When magnesium iodate (Mg(IO3)2) [P21, No. 4] is calculated with Meep, on r2SCAN+U with the gap of HSE06, the wire-grid extinction ratio at 193 nm is 31.0 dB and the wire-grid transmittance at 193 nm is 28 %. We ran Meep, on r2SCAN+U with the gap of HSE06 on Cd2Mn3O8 [C2/m, No. 12] and found that its wire-grid extinction ratio at 193 nm is 28.6 dB and its wire-grid transmittance at 193 nm is 27 %. When Zr4CuP [P4/mcc] (gap: HSE06, wavelength: 193, period: 100, width: 30, height: 150) is calculated with Meep, on PBEsol, the wire-grid extinction ratio at 193 nm is 20.2 dB and the wire-grid transmittance at 193 nm is 30 %. We ran Meep, on r2SCAN on Bi6RuO12 [R-3, No. 148] and found that its wire-grid extinction ratio at 193 nm is 31.4 dB and its wire-grid transmittance at 193 nm is 27 %. When ilinskite (NaCu5O2(SeO3)2Cl3) is calculated with Meep, on r2SCAN+U with the gap of HSE06, the wire-grid extinction ratio at 193 nm is 8.2 dB and the wire-grid transmittance at 193 nm is 60 %. We ran Meep, on r2SCAN+U with the gap of HSE06 on GdVO3 [Pnma, No. 62] and found that its wire-grid extinction ratio at 193 nm is 15.4 dB and its wire-grid transmittance at 193 nm is 35 %. We ran an index that was given by hand on 1T-TiSe2 [P-3m1] (gap: HSE06, wavelength: 193, period: 100, width: 30, height: 150) (remark: with an index that was given by hand) and found that its wire-grid extinction ratio at 193 nm is 15.9 dB, its wire-grid transmittance at 193 nm is 29 %, its film's refractive index n at 193 nm is 1.58 and its film's extinction coefficient k at 193 nm is 1.02. We ran Meep, on r2SCAN with the gap of VASP's G₀W₀@r2SCAN on cubic cobalt(II) oxide [Fm-3m, No. 225] (gap: G0W0, wavelength: 193, period: 100, width: 30, height: 150) and found that its wire-grid extinction ratio at 193 nm is 10.0 dB and its wire-grid transmittance at 193 nm is 26 %. When BaCrF7 [P21/c, No. 14] is calculated with Meep, on r2SCAN, the wire-grid extinction ratio at 193 nm is 10.0 dB and the wire-grid transmittance at 193 nm is 46 %. When AgReF6 [P42/mcm, No. 132] is calculated with Meep, on r2SCAN with the gap of HSE06, the wire-grid extinction ratio at 193 nm is 10.6 dB and the wire-grid transmittance at 193 nm is 54 %. We ran Meep, on r2SCAN with the gap of VASP's r2SCAN on Pr6OsO12 [R-3, No. 148] (gap: own, wavelength: 193, period: 100, width: 30, height: 150) and found that its wire-grid extinction ratio at 193 nm is 29.4 dB and its wire-grid transmittance at 193 nm is 25 %. We ran Meep, on r2SCAN on VMo2O6 [P42/mnm, No. 136] (gap: HSE06, wavelength: 193, period: 100, width: 30, height: 150) and found that its wire-grid extinction ratio at 193 nm is 19.0 dB and its wire-grid transmittance at 193 nm is 31 %. We ran Meep, on r2SCAN on Ta [R-3m] and found that its wire-grid extinction ratio at 193 nm is 24.8 dB and its wire-grid transmittance at 193 nm is 34 %. We ran Meep, on r2SCAN+U with the gap of HSE06 on GdCuO2 [R-3m, No. 166] and found that its wire-grid extinction ratio at 193 nm is 20.9 dB and its wire-grid transmittance at 193 nm is 34 %. We ran Meep, on r2SCAN on Sc2SiS [Cmcm, No. 63] and found that its wire-grid extinction ratio at 193 nm is 26.2 dB and its wire-grid transmittance at 193 nm is 28 %. We ran Meep, on r2SCAN on Sc3MgAg4 [P4/mmm, No. 123] (gap: HSE06, wavelength: 193, period: 100, width: 30, height: 150) and found that its wire-grid extinction ratio at 193 nm is 18.2 dB and its wire-grid transmittance at 193 nm is 29 %. When Cu2HgSnTe4 [I-42m] is calculated with Meep, on r2SCAN+rVV10, the wire-grid extinction ratio at 193 nm is 19.0 dB and the wire-grid transmittance at 193 nm is 29 %. When MnAsO4·H2O [C2/c, No. 15] is calculated with Meep, on r2SCAN+U with the gap of HSE06, the wire-grid extinction ratio at 193 nm is 8.5 dB and the wire-grid transmittance at 193 nm is 60 %. We ran Meep, on r2SCAN on WRe3 [P-6m2, No. 187] (gap: HSE06, wavelength: 193, period: 100, width: 30, height: 150) and found that its wire-grid extinction ratio at 193 nm is 21.0 dB and its wire-grid transmittance at 193 nm is 42 %. When Sc2FeCo5B2 [P4/mbm, No. 127] is calculated with Meep, on r2SCAN, the wire-grid extinction ratio at 193 nm is 17.4 dB and the wire-grid transmittance at 193 nm is 29 %. When ThCr2Si2-type YIr2Si2 is calculated with Meep, on r2SCAN, the wire-grid extinction ratio at 193 nm is 25.2 dB and the wire-grid transmittance at 193 nm is 29 %. We ran Meep, on r2SCAN on Ca2AlGe3 [Pnma, No. 62] and found that its wire-grid extinction ratio at 193 nm is 13.8 dB and its wire-grid transmittance at 193 nm is 28 %. When Li2Dy3Ga9 [Immm, No. 71] is calculated with Meep, on r2SCAN, the wire-grid extinction ratio at 193 nm is 11.5 dB and the wire-grid transmittance at 193 nm is 29 %. When Bi2GeTe4 [R-3m] is calculated with Meep, on r2SCAN+rVV10 with the gap of HSE06, the wire-grid extinction ratio at 193 nm is 8.2 dB and the wire-grid transmittance at 193 nm is 22 %.